Computed values

- α-alumina, nearest-neighbor N_O–C_O pair, charge +2, spin 1/2, about C1 symmetry, nucleus: Al with 4 O at 1.78 to 2.06 Å, 1 N at 1.97 Å and 1 C at 2.14 Å, 2.14 Å from the atom with the most spin: HSE06 hybrid DFT e²qQ/h of ²⁷Al -7.58 MHz, η_Q 0.66, N↑ − N↓ in the atom's Voronoi cell 0.038 electrons, site-projected net spin of p character (PAW sphere) 0.007 electrons, d-projected spin magnetization within the atom's PAW sphere 0.010 electrons
- 2H-aluminum nitride, V_N center, charge 0, spin 1/2, about Cs symmetry, nucleus: Al with 3 N at 1.89 to 1.93 Å, 3.12 Å from the atom with the most spin, mean of 3 alike: PBEsol on HSE06 geometries e²qQ/h of ²⁷Al 7.16 MHz, N↑ − N↓ in the atom's Voronoi cell 0.146 electrons